Computed values

[LAK] SnZn3Se4 [P4/mmm, tetragonal] (remark: doubtful: it includes the strain energy of another functional's geometry): E_form = -0.38 eV per atom
[vdW-DF-cx] TiTaGe2Si2 [C2, monoclinic]: E_form = -0.44 eV per atom
[revTPSS] B3NPAs [P3m1, trigonal] (remark: doubtful: it includes the strain energy of another functional's geometry): E_form = 0.00 eV per atom
[rVV10] Pb4C3Ge [R3m, rhombohedral]: E_form = 1.22 eV per atom